DFT results

The (110) surface of Y4IrAg3 (P4/mmm) (4.9 Å film) was studied in HSE06, where its work function equals 3.10 eV.
Within rMS-RPBEl, the (11-20) surface of ScSe (P-6m2) (9.0 Å film) is found to have a work function of 2.97 eV.
Within PBEsol, the (001) surface plane of Br1 Cs2 Hg1 (Cmcm) (5.2 Å film) is found to have a work function of 1.94 eV.
Within PBEsol, the (110) surface plane of Au1 Cu2 Rh1 (P4/mmm) (5.8 Å film) is found to have a work function of 5.11 eV.